## U5Si2PO (Cmcm)
r2SCAN results
net moment: 0.3 μB per atom